Calculated properties

According to rev-vdW-DF2, an ordered monolayer of the silanetriol C10H7F17O3Si (O-H* + R-Si(OH)3 → O-Si(OH)2R* + H2O, R = 1H,1H,2H,2H-perfluorodecyl) on OH-saturated 4H-SiC(0001), each outermost Si carrying one OH (molecules packed at 2.44 per nm², 1 to a cell) (remark: this kind of calculation missed its lab check; on the hexagonally stacked one of this polytype's two terraces; such tilts were far too large; the silanes aren't cross-linked) has a θ_tilt of the chains (vs surface normal) of 52 degrees. According to rev-vdW-DF2, an ordered monolayer of the phosphonic acid C10H6F17O3P (R-PO(OH)2 → RPO3H* + ½ H2, R = 1H,1H,2H,2H-perfluorodecyl) on bare Ir(111) surface (molecules packed at 2.24 per nm², 1 to a cell) (remark: this kind of calculation missed its lab check; such tilts were far too large) has a θ_tilt of the chains (vs surface normal) of 52 degrees. At the rev-vdW-DF2 level, an ordered monolayer of the carboxylic acid C7H5F9O2 (R-COOH → RCOO* + ½ H2, R = 1H,1H,2H,2H-perfluorohexyl) on bare Ru(0001) surface (molecules packed at 2.27 per nm², 1 to a cell) (remark: this kind of calculation missed its lab check; such tilts were far too large) shows a θ_tilt of the chains (vs surface normal) of 63 degrees. According to rev-vdW-DF2, an ordered monolayer of the phosphonic acid C10H6F17O3P (R-PO(OH)2 → RPO3H* + H*, R = 1H,1H,2H,2H-perfluorodecyl, H* on a surface anion) on clean MgO(100) surface (molecules packed at 2.84 per nm², 1 to a cell) (remark: this kind of calculation missed its lab check; such tilts were far too large) has a θ_tilt of the chains (vs surface normal) of 46 degrees. According to rev-vdW-DF2, an ordered monolayer of the carboxylic acid C13H23F3O2 (R-COOH → RCOO* + ½ H2, R = 12,12,12-trifluorododecyl) on bare Au(111) (3.43 molecules per nm², 1 per cell) (remark: this kind of calculation missed its lab check; such tilts were far too large; without the herringbone reconstruction) has a θ_tilt of the chains (vs surface normal) of 51 degrees. According to rev-vdW-DF2, an ordered monolayer of the carboxylic acid C8H8O2 (R-COOH → RCOO* + H*, R = benzyl, H* on a surface anion) on bare monoclinic HfO2(-111) substrate (molecules packed at 2.29 per nm², 1 to a cell) (remark: this kind of calculation missed its lab check; such tilts were far too large) has a θ_tilt of the chains (vs surface normal) of 90 degrees. At the rev-vdW-DF2 level, an ordered monolayer of the amine C18H39N (R-NH2 → RNH2*, R = octadecyl) on bare Ni(111) surface (molecules packed at 3.85 per nm², 1 to a cell) (remark: this kind of calculation missed its lab check; such tilts were far too large) shows a θ_tilt of the chains (vs surface normal) of 46 degrees.